Formula & Symmetry & Functional & Result \\
\hline
CaCeV$_{2}$O$_{8}$ & I$\bar{4}$m2 & r2SCAN & shear modulus 43 GPa; Young's modulus E 115 GPa \\
Li$_{2}$MgAl & Fm$\bar{3}$m & PBE & net spin moment 0.00 μB/atom \\
GdReO$_{4}$I$_{2}$ & I$\bar{4}$m2 & r2SCAN+rVV10 & net spin moment 0.00 μB/atom \\
Na$_{3}$LaAl$_{2}$P$_{4}$ & P2/c & HSE06 & theoretical VBM–CBM gap 1.99 eV \\